Crystal & Symmetry & System & Method & Result \\
\hline
Rb2SnCl6 & P4/mnc & - & GGA-PBE & average electron effective mass 0.59 mₑ \\
TaW3Si8 & Pmmm & +1% biaxial strain in the (001) plane & GGA-PBEsol & atomic volume 13.9 Å^3/atom \\